Simulation summary

Compound	Symmetry	System	Functional	Remark	Isotropic ¹¹⁵In hyperfine coupling a [MHz]	Axial ¹¹⁵In hyperfine coupling b (A∥ = a + 2b) [MHz]
ZnGaInO4	P2/m, #10	substitutional N on the O site complexed with a vacant Zn site, Ga and Zn ordered in rows, charge -2, spin 1/2, on the O site with 2 Ga and 2 Zn at a mean 2.03 Å, about Cs symmetry, nucleus: In with 6 O at 2.14 to 2.23 Å, 3.1 Å from the atom with the most spin	HSE06	the isotropic part lacks core polarization	-41.6	0.27